Task: estimate the DFT (r2SCAN) result for ZnPt$_{2}$W [P4/mmm, no. 123].
Answer: V$_{zz}$(W) 2.53 ×10²¹ V/m², V$_{zz}$(Pt) 4.51 ×10²¹ V/m² and η$_{Q}$(Pt) 0.00

Task: estimate the DFT (r2SCAN) result for CuIrTi$_{6}$ [I4/mmm, no. 139].
Answer: V$_{zz}$(Ir) -15.9 ×10²¹ V/m², η$_{Q}$(Ir) 0.00, magnitude of e²qQ/h at the Ir site 315 MHz and highest Ir NQR frequency 157 MHz

Q: What does DFT (r2SCAN) give for AuFe$_{2}$Zr$_{5}$ [I4/mcm, no. 140]?
A: The V$_{zz}$(Au) is 9.58 ×10²¹ V/m², the η$_{Q}$(Au) is 0.11, the magnitude of e²qQ/h at the Au site is 127 MHz and the highest Au NQR frequency is 63.5 MHz.

Task: estimate the DFT (r2SCAN) result for AuCuS$_{4}$ [P2/c, no. 13].
Answer: V$_{zz}$(Au) 26.5 ×10²¹ V/m² and η$_{Q}$(Au) 0.40